First-principles data

When orthorhombic PdSiTa (space group Pnma) is calculated with r2SCAN, the elastic constant (C11) is 315 GPa, the elastic constant (C12) is 187 GPa, the elastic constant (C13) is 140 GPa, the elastic constant (C22) is 299 GPa, the elastic constant (C23) is 193 GPa and the elastic constant (C33) is 332 GPa. When monoclinic AuCaScSe3 (space group P21/m) is calculated with r2SCAN, the elastic constant (C46) is 1.4 GPa. When tetragonal AgPd9Zn2 (space group P4/mmm) is calculated with r2SCAN, the elastic constant (C11) is 193 GPa, the elastic constant (C12) is 149 GPa, the elastic constant (C13) is 155 GPa, the elastic constant (C33) is 193 GPa, the elastic constant (C44) is 67.4 GPa and the elastic constant (C66) is 57.3 GPa. When monoclinic Ba3O20Si4TeZn6 (space group C2/m) is calculated with r2SCAN, the elastic constant (C11) is 148 GPa, the elastic constant (C12) is 77.6 GPa, the elastic constant (C13) is 76.1 GPa, the elastic constant (C22) is 176 GPa, the elastic constant (C23) is 93.5 GPa and the elastic constant (C33) is 180 GPa.